Computed values

Formula  Symmetry  lab value  Method  Result
BeSi3As2  #115  -  HSE06 with spin-orbit coupling  computed VBM–CBM gap 1.14 eV
Al2In3P5  #44  -  HSE06  formation enthalpy -0.49 eV/atom
Zr2GeO6(1 1 0)  #15  -  r2SCAN  surface energy σ 1.38 J/m²
Mo2ScO6  #4  -  r2SCAN+U  computed VBM–CBM gap 0.92 eV
Nb11LuO29  #1  -  HSE06  computed VBM–CBM gap 3.49 eV
W7PtBa16O40  #8  -  HSE06  mass per unit volume 7.30 g/cm^3
GaAlSe3  Cmc21  -  r2SCAN+rVV10  area-normalized exfoliation energy 17.2 meV Å⁻²
WO3  I-42d  WO3 (P21/c): band gap 2.7 eV (indirect)  HSEsol  computed VBM–CBM gap 4.17 eV